| formula | symmetry | system | theory | mean outward shift of the defect site's first shell of neighbours [Å] | largest shift of a host atom [Å] |
|---|---|---|---|---|---|
| MgZn3S2Se2 | P3m1 | neutral Se vacancy (next to 3 Mg and 1 Zn), 32-atom cell | DFT (PBE) | -0.203 | 0.371 |
| orthorhombic TiRuIrAl | Cmm2 | Ir_Ru^0, 32-atom simulation cell, +3.6% equibiaxial strain parallel to (110) | DFT (PBEsol) | 0.018 | 0.022 |
| rhombohedral FePdSi4 | R-3m | V_Fe^0, cell size N_atoms = 24 | DFT (r2SCAN) | -0.073 | 0.534 |
| half-Heusler ZrCoBi | - | Bi_Co^0, cell size N_atoms = 24 | DFT (r2SCAN) | 0.316 | 0.320 |
| trigonal ordered W0.5Mo0.5S1.5Se0.5 | P3m1 | S_Se^0, cell size N_atoms = 24 | r2SCAN+D3(BJ) | -0.021 | 0.021 |
| monoclinic ordered Hg0.5Zn0.5S | Cm | V_S^0 (next to 3 Hg and 1 Zn), biaxially strained by +0.5% in the (10-10) plane (ordered-cell indices), supercell of 32 atoms | DFT (PBEsol) | -0.312 | 0.633 |
| orthorhombic ordered W0.25Mo0.75Se2 | Pmm2 | V_Se^0 (site 3 of 4), cell size N_atoms = 24 | PBE+D3(BJ) | -0.046 | 0.057 |
| orthorhombic CsCu2Br3 | Cmcm | V_Cs^0, cell size N_atoms = 24 | DFT (PBE) | 0.035 | 0.426 |
| kesterite-type Cu2ZnSnS4 | - | S_Sn^0, cell size N_atoms = 32 | DFT (PBEsol) | -0.014 | 0.217 |
| tetragonal NaGa4 | I4/mmm | V_Ga^0 (4-fold site), cell size N_atoms = 25 | DFT (PBEsol) | -0.055 | 0.071 |
| Zn2SnGeN4 | Pc | neutral Zn vacancy (site 2 of 2), 32-atom cell | DFT (PBE) | 0.157 | 0.195 |
| trigonal Ge2Si | P3m1 | V_Si^0 (site 4 of 4), cell size N_atoms = 36 | DFT (PBE) | -0.233 | 0.327 |